First-principles data

We ran PBEsol on the hop of a host Re atom into an adjacent Re vacancy in Re2Al (space group No. 139) (2.98 Å jump with fractional vector -1, 0, 0) (remark: not checked against measurements) and found that its activation barrier for the jump is 5.24 eV.